First-principles data

GaAl₂AsSb₂ (#156), (112̄0) face, 8.6 Å thin film
functional: HSE06@PBE
calculated direct band gap: 1.742 eV

Zn₂NCl (#33), (100) face, 9.1 Å thin film
functional: PBE+D3
EA: 3.8 eV

K₂PdCl₆ (#225), chlorine-site sulfur (S(Cl)), S doping level: 16.7%
functional: rSCAN
net spin magnetisation per cell: 1 Bohr magnetons
largest on-site spin moment: 0.542 Bohr magnetons

V₂AlC MAX phase
functional: r²SCAN
density of states within about 0.4 eV of the Fermi energy: 0.534 states/eV per atom